First-principles data

Compound; Space group; Case; Functional; Result
rhombohedral Ca7Ge2Bi2; R-3m, no. 166; temperature: 900, bands: hse06, carriers: holes, doping: 19; AMSET without the carriers' screening of phonons (r2SCAN's bands fitted to HSE06's, with spin-orbit coupling); "AMSET-calculated hole mobility μ_h at 900 K 1 cm²/Vs; hole mobility μ_h at 900 K along the second-highest-mobility axis (AMSET) 1 cm²/Vs; ratio of POP to total scattering rate for holes in the pristine crystal at T = 900 K 87 %; polar optical phonon scattering rate of holes in the pure crystal at 900 K 386.1 per ps; AMSET-calculated mobility at 900 K for a hole concentration of 10¹⁹ cm⁻³ 1 cm²/Vs; AMSET electrical conductivity at 900 K for a hole concentration of 10¹⁹ cm⁻³ 2 S/cm"
tetragonal Ga2In2AuAg3Te8; P-4, no. 81; temperature: 900, bands: hse06, carriers: holes, doping: 19; AMSET without the carriers' screening of phonons (r2SCAN's bands fitted to HSE06's, with spin-orbit coupling); "AMSET-calculated hole mobility μ_h at 900 K 29 cm²/Vs; hole mobility μ_h at 900 K along the second-highest-mobility axis (AMSET) 29 cm²/Vs; ratio of POP to total scattering rate for holes in the pristine crystal at T = 900 K 89 %; polar optical phonon scattering rate of holes in the pure crystal at 900 K 96.6 per ps; AMSET-calculated mobility at 900 K for a hole concentration of 10¹⁹ cm⁻³ 25 cm²/Vs; AMSET electrical conductivity at 900 K for a hole concentration of 10¹⁹ cm⁻³ 41 S/cm"
orthorhombic Ca3Sb2; Pnma, no. 62; temperature: 900, bands: hse06, carriers: holes, doping: 19; AMSET without the carriers' screening of phonons (r2SCAN's bands fitted to HSE06's, with spin-orbit coupling); "AMSET-calculated hole mobility μ_h at 900 K 1 cm²/Vs; hole mobility μ_h at 900 K along the second-highest-mobility axis (AMSET) 1 cm²/Vs; ratio of POP to total scattering rate for holes in the pristine crystal at T = 900 K 86 %; polar optical phonon scattering rate of holes in the pure crystal at 900 K 503.0 per ps; AMSET-calculated mobility at 900 K for a hole concentration of 10¹⁹ cm⁻³ 1 cm²/Vs; AMSET electrical conductivity at 900 K for a hole concentration of 10¹⁹ cm⁻³ 2 S/cm"
tetragonal AuAg2Ge2Si3P6; I-42m, no. 121; temperature: 900, bands: hse06, carriers: holes, doping: 19; AMSET without the carriers' screening of phonons (r2SCAN's bands fitted to HSE06's, with spin-orbit coupling); "AMSET-calculated hole mobility μ_h at 900 K 45 cm²/Vs; hole mobility μ_h at 900 K along the second-highest-mobility axis (AMSET) 50 cm²/Vs; ratio of POP to total scattering rate for holes in the pristine crystal at T = 900 K 79 %; polar optical phonon scattering rate of holes in the pure crystal at 900 K 44.4 per ps; AMSET-calculated mobility at 900 K for a hole concentration of 10¹⁹ cm⁻³ 40 cm²/Vs; AMSET electrical conductivity at 900 K for a hole concentration of 10¹⁹ cm⁻³ 67 S/cm"
tetragonal MgNaSb; P4/nmm, no. 129; temperature: 900, bands: hse06, carriers: holes, doping: 19; AMSET without the carriers' screening of phonons (r2SCAN's bands fitted to HSE06's, with spin-orbit coupling); "AMSET-calculated hole mobility μ_h at 900 K 6 cm²/Vs; hole mobility μ_h at 900 K along the second-highest-mobility axis (AMSET) 9 cm²/Vs; ratio of POP to total scattering rate for holes in the pristine crystal at T = 900 K 93 %; polar optical phonon scattering rate of holes in the pure crystal at 900 K 353.2 per ps; AMSET-calculated mobility at 900 K for a hole concentration of 10¹⁹ cm⁻³ 6 cm²/Vs; AMSET electrical conductivity at 900 K for a hole concentration of 10¹⁹ cm⁻³ 10 S/cm"
chalcopyrite SnMgSb2; -; temperature: 900, bands: hse06, carriers: holes, doping: 19; AMSET without the carriers' screening of phonons (r2SCAN's bands fitted to HSE06's, with spin-orbit coupling); "AMSET-calculated hole mobility μ_h at 900 K 67 cm²/Vs; hole mobility μ_h at 900 K along the second-highest-mobility axis (AMSET) 65 cm²/Vs; ratio of POP to total scattering rate for holes in the pristine crystal at T = 900 K 82 %; polar optical phonon scattering rate of holes in the pure crystal at 900 K 44.4 per ps; AMSET-calculated mobility at 900 K for a hole concentration of 10¹⁹ cm⁻³ 53 cm²/Vs; AMSET electrical conductivity at 900 K for a hole concentration of 10¹⁹ cm⁻³ 85 S/cm"
monoclinic SnZnO2; C2/m, no. 12; -; AMSET without the carriers' screening of phonons (r2SCAN's bands fitted to HSE06's, with spin-orbit coupling); "AMSET-calculated hole mobility μ_h at 900 K 0.0 cm²/Vs; AMSET-calculated p-type power factor maximized over carrier concentration at 900 K 3.3 μW/(cm K²); S (AMSET, p = 10¹⁹ cm⁻³, T = 900 K) 616 μV/K; ZT_max (p-type, T = 900 K, κ_ph assumed) 0.27; hole mobility μ_h at 900 K along the second-highest-mobility axis (AMSET) 0.0 cm²/Vs; polar optical phonon scattering rate of holes in the pure crystal at 900 K 764.6 per ps"
β-ZrI2; -; temperature: 900, bands: hse06, carriers: holes, doping: 19; AMSET without the carriers' screening of phonons (r2SCAN's bands fitted to HSE06's, with spin-orbit coupling); "AMSET-calculated hole mobility μ_h at 900 K 10 cm²/Vs; hole mobility μ_h at 900 K along the second-highest-mobility axis (AMSET) 8 cm²/Vs; ratio of POP to total scattering rate for holes in the pristine crystal at T = 900 K 64 %; polar optical phonon scattering rate of holes in the pure crystal at 900 K 73.4 per ps; AMSET-calculated mobility at 900 K for a hole concentration of 10¹⁹ cm⁻³ 7 cm²/Vs; AMSET electrical conductivity at 900 K for a hole concentration of 10¹⁹ cm⁻³ 20 S/cm"
moissanite-6H (SiC); -; -; AMSET without the carriers' screening of phonons (r2SCAN's bands fitted to HSE06's, with spin-orbit coupling); "AMSET-calculated hole mobility μ_h at 900 K 17 cm²/Vs; AMSET-calculated p-type power factor maximized over carrier concentration at 900 K 24.0 μW/(cm K²); S (AMSET, p = 10¹⁹ cm⁻³, T = 900 K) 504 μV/K; ZT_max (p-type, T = 900 K, κ_ph assumed) 1.20; hole mobility μ_h at 900 K along the second-highest-mobility axis (AMSET) 17 cm²/Vs; polar optical phonon scattering rate of holes in the pure crystal at 900 K 70.5 per ps"
cubic Si19C4; P-43n, no. 218; temperature: 900, bands: hse06, carriers: holes, doping: 19; AMSET without the carriers' screening of phonons (r2SCAN's bands fitted to HSE06's, with spin-orbit coupling); "AMSET-calculated hole mobility μ_h at 900 K 106 cm²/Vs; hole mobility μ_h at 900 K along the second-highest-mobility axis (AMSET) 106 cm²/Vs; ratio of POP to total scattering rate for holes in the pristine crystal at T = 900 K 83 %; polar optical phonon scattering rate of holes in the pure crystal at 900 K 15.6 per ps; AMSET-calculated mobility at 900 K for a hole concentration of 10¹⁹ cm⁻³ 49 cm²/Vs; AMSET electrical conductivity at 900 K for a hole concentration of 10¹⁹ cm⁻³ 79 S/cm"